First-principles data

Within GFN1-xTB (tight binding), ZrWSe₄ (space group R3m) (1 + 1 superlattice) (remark: doubtful: it relaxed to a cell whose proportions differ from the given one's by over 8%) is found to have a volume of 21 Å³ per atom.